ωB97M-V//ωB97X-D3(BJ) gives the gas-phase dissociation Ru(allyl)Cl(CO)2 → RuCl(CO)2 + allyl (remark: not checked against measurements) a 0 K bond dissociation energy of 2.27 eV.

CCSD(T)//ωB97X-D3(BJ) gives the gas-phase dissociation MgCl(OEt) → MgCl + OEt (remark: not checked against measurements; a structure keeps a stray imaginary mode) a 0 K bond dissociation energy of 4.16 eV.

r2SCAN-D4//ωB97X-D3(BJ) predicts that the gas-phase dissociation RhMeF → RhMe + F (remark: not checked against measurements; a ground state's spin is unsure) has a 0 K bond dissociation energy of 3.99 eV.

CCSD(T)//ωB97X-D3(BJ) predicts that WH$_{2}$ → WH + H (gas phase) (remark: not checked against measurements) has a 0 K bond dissociation energy of 2.82 eV.

B2GP-PLYP-D3(BJ)//ωB97X-D3(BJ) predicts that the gas-phase dissociation GaHI → GaI + H (remark: not checked against measurements) has a 0 K bond dissociation energy of 0.98 eV.

ωB97M-V//ωB97X-D3(BJ) gives SeOBr$_{2}$ → SeOBr + Br (gas phase) (remark: not checked against measurements) a 0 K bond dissociation energy of 1.53 eV.

ωB97M-V//ωB97X-D3(BJ) predicts that the gas-phase dissociation GaMe2(CF3) → GaMe(CF3) + CH3 (remark: not checked against measurements) has a 0 K bond dissociation energy of 3.28 eV.

B2GP-PLYP-D3(BJ)//ωB97X-D3(BJ) gives MoH(CO) → Mo(CO) + H (gas phase) (remark: not checked against measurements) a 0 K bond dissociation energy of 2.81 eV.

ωB97M-V//ωB97X-D3(BJ) predicts that the unimolecular gas-phase decomposition of VO(OH)$_{2}$ to VO(OH) + OH (remark: not checked against measurements; unsure, as CCSD(T) disagrees) has a 0 K bond dissociation energy of 4.57 eV.

r2SCAN-D4//ωB97X-D3(BJ) predicts that the gas-phase dissociation Rh(thd)(CO)2 → Rh(thd)(CO) + CO (thd: 2,2,6,6-tetramethyl-3,5-heptanedionato) (remark: not checked against measurements) has a 0 K bond dissociation energy of 2.47 eV.

CCSD(T)//ωB97X-D3(BJ) gives GaBr$_{3}$ → GaBr$_{2}$ + Br (gas phase) (remark: not checked against measurements) a 0 K bond dissociation energy of 3.51 eV.

B2GP-PLYP-D3(BJ)//ωB97X-D3(BJ) predicts that the gas-phase dissociation InMeF2 → InMeF + F (remark: not checked against measurements) has a 0 K bond dissociation energy of 4.72 eV.

r2SCAN-D4//ωB97X-D3(BJ) gives the gas-phase dissociation W(tBu)Cl5 → WCl5 + tBu (remark: not checked against measurements) a 0 K bond dissociation energy of 0.52 eV.

r2SCAN-D4//ωB97X-D3(BJ) gives SO$_{2}$F$_{2}$ → SOF$_{2}$ + O (gas phase) (remark: not checked against measurements) a 0 K bond dissociation energy of 4.30 eV.

r2SCAN-D4//ωB97X-D3(BJ) gives CF$_{2}$ClBr → CF$_{2}$Cl + Br (gas phase) (remark: not checked against measurements) a 0 K bond dissociation energy of 2.66 eV.

PBE0-D3(BJ)//ωB97X-D3(BJ) predicts that the gas-phase dissociation TiCpH2 → TiH2 + Cp (remark: not checked against measurements) has a 0 K bond dissociation energy of 4.03 eV.

PBE0-D3(BJ)//ωB97X-D3(BJ) predicts that AlH$_{2}$F → AlH$_{2}$ + F (gas phase) (remark: not checked against measurements) has a 0 K bond dissociation energy of 6.52 eV.

ωB97M-V//ωB97X-D3(BJ) gives the gas-phase dissociation SiHFI2 → SiHI2 + F (remark: not checked against measurements) a 0 K bond dissociation energy of 6.34 eV.

B2GP-PLYP-D3(BJ)//ωB97X-D3(BJ) gives SiHCl$_{2}$I → SiCl$_{2}$I + H (gas phase) (remark: not checked against measurements) a 0 K bond dissociation energy of 3.66 eV.

ωB97M-V//ωB97X-D3(BJ) predicts that the unimolecular gas-phase decomposition of GeH$_{2}$(NH$_{3}$) to GeH$_{2}$ + NH$_{3}$ (remark: not checked against measurements) has a 0 K bond dissociation energy of 0.88 eV.

B2GP-PLYP-D3(BJ)//ωB97X-D3(BJ) gives the gas-phase dissociation AlMe(SiH3) → AlMe + SiH3 (remark: not checked against measurements) a 0 K bond dissociation energy of 1.46 eV.

CCSD(T)//ωB97X-D3(BJ) predicts that AlHCl → AlH + Cl (gas phase) (remark: not checked against measurements) has a 0 K bond dissociation energy of 3.59 eV.

ωB97M-V//ωB97X-D3(BJ) predicts that MoO$_{2}$Cl$_{2}$ → MoOCl$_{2}$ + O (gas phase) (remark: not checked against measurements; unsure, as CCSD(T) disagrees) has a 0 K bond dissociation energy of 5.75 eV.

B2GP-PLYP-D3(BJ)//ωB97X-D3(BJ) predicts that the unimolecular gas-phase decomposition of BH$_{2}$(CO) to BH$_{2}$ + CO (remark: not checked against measurements) has a 0 K bond dissociation energy of 2.21 eV.